{"formula": "the reaction CH3C* → CH3* + C* on Al-terminated NiAl(100)", "xc": "harmonic transition-state theory on optB88-vdW//rev-vdW-DF2", "remark": "the same calculation in rev-vdW-DF2 missed its lab check on barriers", "log₁₀ of the forward rate constant k_f (s⁻¹) at 200 °C": -2.3, "log₁₀ of the forward rate constant k_f (s⁻¹) at 300 °C": 0.4, "log₁₀ of the forward rate constant k_f (s⁻¹) at 400 °C": 2.2, "log10 of the reverse rate constant in s⁻¹ at 300 °C, per site at unit coverages": -6.0}
{"formula": "reaction NH3* + O* → NH2* + OH* on Ir(111) precovered with 6.8 CN per nm²", "case": "cell cross-section 1.03 nm^2", "xc": "harmonic transition-state theory on optB88-vdW//rev-vdW-DF2", "remark": "the same calculation in rev-vdW-DF2 missed its lab check on clean surfaces' barriers; the layer rearranges into a higher form than its reference, and a lower one may exist; the search may have missed a lower arrangement of the layer", "base-10 logarithm of the per-site forward rate constant in s⁻¹ at 200 °C and unit coverages": -1.6, "base-10 logarithm of the per-site forward rate constant in s⁻¹ at 300 °C and unit coverages": 1.1, "base-10 logarithm of the per-site forward rate constant in s⁻¹ at 400 °C and unit coverages": 3.0, "log10 of the reverse rate constant in s⁻¹ at 300 °C, per site at unit coverages": 9.5}
{"formula": "fragmentation of surface-bound SiCl2SiCl3 into SiCl3 and SiCl2 adsorbates on NiSi(010) (Ni and Si in the terminating layer, unit cell edges b < a < c)", "xc": "harmonic transition-state theory on r²SCAN+rVV10//rev-vdW-DF2", "remark": "the same calculation in rev-vdW-DF2 missed its lab check on barriers; the saddle has no imaginary mode on a rigid slab", "log₁₀ of the forward rate constant k_f (s⁻¹) at 200 °C": 8.2, "log₁₀ of the forward rate constant k_f (s⁻¹) at 300 °C": 9.0, "log₁₀ of the forward rate constant k_f (s⁻¹) at 400 °C": 9.5, "log10 of the reverse rate constant in s⁻¹ at 300 °C, per site at unit coverages": -0.6}
{"formula": "CH2CHCH2O* dissociation to CH2CHCHO* + H* at the (111) surface of nickel", "xc": "harmonic transition-state theory on RPBE//rev-vdW-DF2", "log₁₀ of the forward rate constant k_f (s⁻¹) at 200 °C": 9.2, "log₁₀ of the forward rate constant k_f (s⁻¹) at 300 °C": 9.9, "log₁₀ of the forward rate constant k_f (s⁻¹) at 400 °C": 10.4, "log10 of the reverse rate constant in s⁻¹ at 300 °C, per site at unit coverages": 5.4}
{"formula": "CNH2* → CNH* + H* on Al/Cu-terminated η2-CuAl(001) (axes b < c < a)", "xc": "harmonic transition-state theory on rev-vdW-DF2", "remark": "this method missed its lab check on barriers", "log₁₀ of the forward rate constant k_f (s⁻¹) at 200 °C": 1.8, "log₁₀ of the forward rate constant k_f (s⁻¹) at 300 °C": 3.8, "log₁₀ of the forward rate constant k_f (s⁻¹) at 400 °C": 5.3, "log10 of the reverse rate constant in s⁻¹ at 300 °C, per site at unit coverages": 2.6}
{"formula": "dissociation of Rh(acac)2* into Rh(CH3C(O)CHC(CH2)O)(acac)* and H* on the Rh(100) surface", "case": "acac: acetylacetonate", "xc": "harmonic transition-state theory on rev-vdW-DF2", "remark": "this method missed its lab check on barriers", "log₁₀ of the forward rate constant k_f (s⁻¹) at 200 °C": 10.3, "log₁₀ of the forward rate constant k_f (s⁻¹) at 300 °C": 10.7, "log₁₀ of the forward rate constant k_f (s⁻¹) at 400 °C": 11.0, "log10 of the reverse rate constant in s⁻¹ at 300 °C, per site at unit coverages": 6.8}
{"formula": "reaction Ru(CH2CHCHCH2)(PhEt)* → Ru(CH2CHCHCH2)* + PhEt* on Ru(10-15) precovered with 5.9 CO per nm²", "case": "1.69 nm² cell, PhEt: ethylbenzene", "xc": "harmonic transition-state theory on optB88-vdW//rev-vdW-DF2", "remark": "the same calculation in rev-vdW-DF2 missed its lab check on clean surfaces' barriers; an adsorbed state may be short-lived; the saddle is mainly another motion than the bond's breaking; may be too fast, as any rise to the separated fragments isn't counted", "log₁₀ of the forward rate constant k_f (s⁻¹) at 200 °C": 12.3, "log₁₀ of the forward rate constant k_f (s⁻¹) at 300 °C": 12.2, "log₁₀ of the forward rate constant k_f (s⁻¹) at 400 °C": 12.2}
{"formula": "surface reaction SiI2OCH(CH3)2* → CH3CH(CH3)O* + SiI2* on C54 TiSi2(131) (Si/Ti termination, a < b < c setting)", "xc": "harmonic transition-state theory on RPBE//rev-vdW-DF2", "remark": "further bonds break past the saddle", "log₁₀ of the forward rate constant k_f (s⁻¹) at 200 °C": 8.2, "log₁₀ of the forward rate constant k_f (s⁻¹) at 300 °C": 9.0, "log₁₀ of the forward rate constant k_f (s⁻¹) at 400 °C": 9.6, "log10 of the reverse rate constant in s⁻¹ at 300 °C, per site at unit coverages": 4.2}